DFT results

AlNi [Pm-3m], step running along the [1-10] direction on the (110) facet, stepped (4 4 -1) surface, terraces 11.4 Å across, non-reconstructed one-layer step, edge termination of second-lowest PBEsol formation energy with chemical potentials halfway between their limits, most undercoordinated atom Ni (7 neighbors), depleted in Al by 0.5 atoms per repeat length relative to bulk and terraces, values for the Al with 9 neighbors inside a 2.98 Å radius; PBEsol; outward displacement from the bulk position normal to the vicinal surface 0.00 angstrom; average bond length change relative to bulk 0.0 %
amorphous InGaZnO4 (a-InGaZnO4), O atom (bonded to 1 In, 2 Ga and 1 Zn; to 1 In and 2 Ga without the defect; 2.91 Å from the defect) at interstitial H (charge -1; as H on metal; nearest metals Zn at 1.7 Å, In at 1.9 Å, Zn at 2.7 Å, In at 2.9 Å and Ga at 3.3 Å); HSE06 on r2SCAN geometries (remark: such values missed their lab check; a learned potential made the glass; usually not the lowest form at this charge; includes a lasting rearrangement of the glass); ¹⁷O NMR quadrupolar coupling parameter C_Q 4.18 MHz
an isolated pair of neutral Sn and Hg atoms, lowest electronic state found, relative to the separate atoms; scalar-relativistic CCSD(T) (remark: not checked against measurements); two-body interaction energy at 0.9 Å separation 530.5 eV; two-body interaction energy at 1 Å separation 339.2 eV; two-body interaction energy at 1.1 Å separation 221.5 eV; two-body interaction energy at 1.2 Å separation 145.2 eV; two-body interaction energy at 1.3 Å separation 94.30 eV; two-body interaction energy at 1.4 Å separation 61.11 eV
the Σ21 (4-21)[11-2] symmetric tilt grain boundary in fcc Rh; r2SCAN; shortest rhodium-rhodium distance 2.42 angstrom
initially clean amorphous HfO2 with 5.0 O atoms per nm² replaced by S, 1.20 nm² surface cell; HSE06//r2SCAN+rVV10 (remark: a rebuilt layer, which a real surface needn't reach; one patch of a glass that a learned potential made); shift of the vacuum level from the unmodified surface, relative to the potential deep in the slab 0.93 eV
NH2/NH-terminated amorphous Si3N4 (4.3 NH2/nm², 4.3 NH/nm²), reaction [C5H7O2]* + RuCp2 → C5H5* + [C5H7O2]Ru(C5H5) (RuCp2 = bis(cyclopentadienyl)ruthenium) at a full inhibitor layer of acetylacetone (enol) (bound by Hacac + NH2* → C5H7O2* + NH3; 3.4 per nm²), less one molecule per cell,, 1.16 nm² supercell; ωB97M-V//r2SCAN+rVV10 (remark: not checked against measurements; from a constrained structure, not a true saddle; its edge-sharing tetrahedra may be unusually reactive; one patch of a glass that a learned potential made; the slab has a lower form); transition-state energy relative to the separated reactants 5.10 eV; activation energy from the adsorbed state 5.90 eV
TiO2:F (α-PbO2 structure, 4 F_O and 1 V_Ti in the 8-f.u. cell), minimum-energy configuration among those examined, at zero applied stress; LDA (remark: the same calculation in r2SCAN+rVV10 missed its lab check; these methods wrongly put other TiO2 phases below rutile; the α-PbO2-type cell's phonons weren't tested); energy relative to rutile 3.6 meV per formula unit
hydroxylated α-Al2O3(0001) termination with 15.3 μ-OH/nm², Al atom (bonded to 2 C and Cl, and to O of the surface) of intact adsorbed AlMe2Cl, adsorbate coverage of 0.73 per nm²; PBEsol ΔSCF on r2SCAN+rVV10 geometries (remark: not checked against measurements); Al 2p3/2 core-level shift (CLS) referenced to Al coordinated by 2 C and Cl in the free AlMe2Cl molecule -2.94 eV
W(110) (clean surface), reaction CoCp2 → C10H9Co* + H* (by C-H scission; CoCp2 = bis(cyclopentadienyl)cobalt), 1.13 nm² supercell; r2SCAN+rVV10 (remark: this method missed its lab check on barriers; the adsorbed molecule has a nearly broken bond); activation energy from the adsorbed state 0.54 eV
diamond cubic Si [Fd-3m], interstitial Ru, charge 0, spin 1, about Td symmetry, nucleus: Si with 4 Si at 2.35 to 2.36 Å, 5.93 Å from the atom with the most spin, mean of 12 alike; HSE06 (remark: the isotropic part lacks core polarization); ²⁹Si principal hyperfine coupling constant (smallest in magnitude) -1.79 MHz; ²⁹Si A-tensor principal component of second-largest magnitude -1.81 MHz; ²⁹Si principal hyperfine coupling constant of largest magnitude -2.68 MHz
Sb adatom defect in free-standing monolayer MoTe2 (2H phase); rev-vdW-DF2 (remark: not checked against measurements); ΔE_f (q = 0, solid Sb reference) 2.35 eV
reaction CH3C* + O* → CH2C* + OH* on the Mo(111) surface; r2SCAN+rVV10//rev-vdW-DF2 (remark: the same calculation in rev-vdW-DF2 missed its lab check); reaction barrier referenced to the separately adsorbed reactants 0.97 eV
(101) surface of α-cristobalite SiO2 with a single-silanol density of 4.9 nm⁻², etch step (*O)3Si(OCH3) + H2O(g) → (*O)2Si(OCH3)(OH) + *OH (H2O breaking the Si-O back bond), 1.63 nm² surface cell; HSE06-D3(BJ)//r2SCAN+rVV10 with a ωB97M-V cluster correction (remark: not checked against measurements); energy of adsorption before reaction (negative = favourable) -0.67 eV; product energy relative to the separated reactants 0.66 eV
pristine CoSi2(111) terminated by a complete Si–Co–Si triple layer, O atom (in C4CoO4; bonded to C; O-C 1.18 Å) of reacted Co2(CO)8 (split into 2 × C4CoO4 (on Co and Si)), adsorbate coverage of 0.91 per nm²; r2SCAN ΔSCF on r2SCAN+rVV10 geometries (remark: not checked against measurements; other products may be lower); chemical shift ΔE_b of the O 1s photoelectron line against its mean position for the different C-bonded O atoms in Co2(CO)8 vapour, on adding the substrate's work function before adsorption -3.49 eV; initial-state part of the O 1s shift (relative to O bonded to C in gaseous Co2(CO)8, the mean over its unlike such atoms, after adding the adsorbate-free surface's work function) -0.93 eV; final-state (screening) part of the O 1s shift (relative to O bonded to C in gaseous Co2(CO)8, the mean over its unlike such atoms, after adding the adsorbate-free surface's work function) -2.56 eV
Sn4Rh6B [P63/mmc], cell and coordinates from the r²SCAN meta-GGA; r2SCAN + Boltzmann transport with a constant mean free path (remark: not checked against measurements); transverse ordinary magnetoresistance Δρ/ρ_0 (three-axis mean, B × mean free path = 100 T·nm) 1.1 %; transverse ordinary magnetoresistance Δρ/ρ_0 (three-axis mean, B × mean free path = 1000 T·nm) 44 %; longitudinal orbital magnetoresistance Δρ/ρ at Bℓ = 100 T nm, averaged over three axes 0.42 %; longitudinal orbital magnetoresistance Δρ/ρ at Bℓ = 1000 T nm, averaged over three axes 14 %
GaP, gallium–phosphorus divacancy (VGa–VP), charge -1, spin 1/2, about Cs symmetry, nucleus: Ga with 4 P at 2.36 to 2.39 Å, 6.78 Å from the atom with the most spin; PBEsol on HSE06 geometries (remark: this charge is never the stable one; the isotropic part lacks core polarization); A_iso(⁶⁹Ga) 18.8 MHz; Ga-69 dipolar hyperfine constant A_dip (A∥ = A_iso + 2A_dip) 1.70 MHz
clean (100) surface of Cu, reaction SiMe3(NMe2) → SiMe3* + NMe2* (dissociative adsorption), 1.01 nm² surface cell; r2SCAN+rVV10; Bader charge of the reacting Si atom at the transition state 2.46 e; Bader charge of the reacting N atom at the transition state -1.16 e
isolated Pt adatom on free-standing 1H-phase monolayer MoS2 with one S vacancy in the top surface, strained biaxially by +6% (tensile); HSE06+rVV10 on r2SCAN+rVV10 geometries (remark: not checked against measurements; this method shows no barrier at that structure); penetration barrier from below, relative to the landing site -0.06 eV
the gas-phase reaction SiH3(tBu) → SiH4 + Me2C=CH2; ωB97M(2)//PBE0-D3(BJ) (remark: not checked against measurements); reaction enthalpy change, ΔH_rxn (298 K) 100.5 kJ/mol
Ru on W's site in amorphous WSi2, mean over sites; RPBE on r2SCAN geometries (remark: not checked against measurements; a learned potential made the glass); substitution energy with bulk Ru and bulk W as reference states -0.77 eV
one Pd atom on free-standing monolayer 1H-MoS2 with Re in place of one Mo; rev-vdW-DF2 on r2SCAN+rVV10 geometries (remark: the same calculation in r2SCAN+rVV10 missed its lab check); maximum binding energy over all sites, relative to the free atom (positive = bound) 2.36 eV; ΔE_TS for atom permeation, referenced to the gas-phase atom 2.27 eV; relative energy of the deepest site (zero: adatom on pristine sheet) -0.02 eV; energy of the penetration transition state referenced to the adatom on the pristine sheet 4.62 eV
P substituting for Al at the coincidence interface of RuAl(110) with Si-terminated 3C-SiC(111), substitution at the most open Al site, coverage one solute per 1.64 nm², 13 and 20 surface cells matched, relative rotation 16.1°, SiC strained 0.8% and -1.3%; r2SCAN (remark: not checked against measurements; an idealized interface, with no sites tried inside the SiC; the host has moments that may be an artifact); solute segregation energy, referenced to a substitutional site in bulk RuAl (negative values favour segregation) 0.28 eV
amorphous indium gallium zinc oxide with an atomic ratio of In:Ga:Zn = 1:3:2, Ga atom (with a share of the trapped electrons; neighbours O at 1.90, 1.92 and 1.95 Å; nearest metal Ga at 2.40 Å; 1.79 Å from the defect) at an O vacancy holding one H (charge -1; as H on metal; the missing O was bonded to 3 Ga; nearest metals Ga at 1.6 Å, Ga at 1.8 Å, Ga at 2.1 Å, Ga at 3.4 Å and Ga at 3.6 Å); r2SCAN (remark: a learned potential made the glass; metals trap two of the electrons, and in HSE06 such forms are almost never as stable as charge +1); s-electron gain inside the atomic sphere vs. the same atom with no defect 0.13
Ti(CH3)2Cp2 adsorbed on Al-terminated Al3Ti(110); RPBE//rev-vdW-DF2 (remark: the same calculation in rev-vdW-DF2 missed its lab check; some starts fell apart, so it may be short-lived); binding energy to the surface (negative if bound) 0.19 eV; formation energy with Ti(s), CH4(g) and H2(g) as reference states 13.51 eV